[DFT (r2SCAN)] low-density amorphous structure of InGaZnO4 at 4.75 grams per cubic centimetre, Zn atom (bonded to 4 O; 2.70 Å from the defect) at interstitial H (charge +1; as a hydroxyl; nearest metals Ga at 2.4 Å, Zn at 2.5 Å, Zn at 2.7 Å, Zn at 2.7 Å and Zn at 3.2 Å) (remark: not checked against measurements; a learned potential made the glass; without the cell's charged background, about 0.2 eV higher per unit of positive charge; with the core hole its sign may differ): initial-state Zn 1s core-level binding energy shift relative to the Zn average in the defect-free film = -0.25 eV, defect-induced initial-state shift in the Zn 1s binding energy of the same atom = 0.26 eV